Simulation summary

the reaction Ir(EtCp)(cod)* → Ir(cyclo[CCH2CH2CHCHCH2CH2CH])(EtCp)* + H* on Ir(111) precovered with 1.2 (EtCp) per nm² (1.61 nm² cell, cod: 1,5-cyclooctadiene) was studied in rev-vdW-DF2 (remark: this method missed its lab check on clean surfaces' barriers), where its intrinsic activation energy of the surface step, from the adsorbed reactant equals 0.67 eV.
Within hybrid DFT (HSE06), a lanthanum dopant on a cerium site in ceria (CeO2) is found to have a nearest-neighbor La-O distance (charge state -1) of 2.46 angstrom and an off-center displacement of La (charge state -1) of 0.00 angstrom.
gaseous Si(NHtBu) (name: (tert-butylamido)silicon) was studied in binary-encounter-Bethe (BEB) theory on Hartree-Fock orbitals with an ωB97M-V threshold (remark: not checked against measurements), where its maximum total electron-impact ionization cross section equals 16.5 Å² and its peak position of the electron-impact ionization cross section equals 68 eV.
An O atom (bonded to 1 In and 2 Zn; 3.06 Å from the defect) at an O vacancy holding two H (charge 0; as two H on metals; the missing O was bonded to 2 In and 1 Zn; nearest metals In at 2.1 Å, In at 2.5 Å, Zn at 2.5 Å, Zn at 2.6 Å and Zn at 3.7 Å) in InGaZnO4 in a low-density amorphous state at 4.75 g/cm³ was studied in LAK on r2SCAN geometries (remark: such values missed their lab check; a learned potential made the glass), where its ¹⁷O C_Q equals 4.84 MHz.
the gas-phase EI fragmentation TeO2 + e⁻ → [TeO]⁺ + O + 2e⁻ was studied in r2SCAN-D4//ωB97X-D3(BJ) (remark: not checked against measurements), where its thermodynamic threshold energy at 0 K equals 13.22 eV.
polar ZrO2 (Pca2_1, No. 29) with 12.5% overall cation-site Y occupancy built up by successively filling adjacent cation layers parallel to the bc plane and 3.12% of the O positions left empty to compensate (variable-cell relaxation to zero stress, Zr28Y4O62 supercell) was studied in r2SCAN+rVV10 (remark: the polar phase is strongly distorted), where its density equals 5.884 g/cc and its effective frequency of the polar phonons equals 264 cm⁻¹.
A beryllium dopant on a zinc site in wurtzite ZnO (space group P6_3mc) (Δμi = 0 for all elements, relative to the elemental phases) was studied in r2SCAN with HSE06 band edges (remark: not checked against measurements), where its formation energy ΔEf with the Fermi level at the center of the bandgap equals -2.10 eV and its preferred defect charge q with the electron chemical potential at mid-gap equals 0.00 e.
freestanding 2H-WSe2 (monolayer, 4% biaxial tensile strain) with one adsorbed O atom was studied in r2SCAN+rVV10 (remark: the same atoms are lower as another defect; not checked against measurements), where its binding energy of the free neutral atom to the sheet (positive if bound) equals 2.49 eV.
the gas-phase dissociation HfCp2Cl2⁻ → HfCpCl2⁻ + Cp was studied in ωB97M-V//ωB97X-D3(BJ) (remark: not checked against measurements; a ground state's spin is unsure), where its dissociation energy D_0 equals 3.88 eV.
the gas-phase reaction TiF4 + H2 → TiHF3 + HF was studied in CCSD(T)//PBE0-D3(BJ) (remark: not checked against measurements; the saddle lies below the separated products), where its single-step enthalpy of the transition state relative to separated reactants at 298 K equals 181.6 kJ mol⁻¹.
Within PBEsol (partly with r2SCAN force constants) + T-matrix and Boltzmann transport, a carbon dopant on an aluminum site in zincblende AlSb (1E20 defects/cc, defect charge +1, free-carrier scattering off) (remark: the same calculation in r2SCAN missed its lab check on dopants that give free carriers; the defect's scattering is probably a little low) is found to have a loss of lattice thermal conductivity (LTC) at 300 K of 38 % and an increase in thermal resistivity at 300 K of 15 m K/kW.
Within a collision-limit estimate on PBE0-D3(BJ), the gas-phase reaction TiI → Ti + I (remark: not checked against measurements; a ground state's spin is unsure) is found to have an upper bound on log10(k∞/s⁻¹) at 200 °C of -21.0, an upper bound on log10(k∞/s⁻¹) at 300 °C of -14.8 and an upper bound on log10(k∞/s⁻¹) at 400 °C of -10.5.